| Compound | Space group | Case | Functional | Remark | Formation energy [eV] |
|---|---|---|---|---|---|
| YB6 | Pm-3m | neutral Y vacancy, 28-atom cell, B-rich | PBE | doubtful: it includes the strain energy of another functional's geometry | -0.02 |
| Sn2CGe | #160 | point defect Sn_{Ge}^{0}, 28-site supercell, all Δμ = 0 relative to the elemental phases | PET-OMAD-S (machine-learned potential) | - | 0.60 |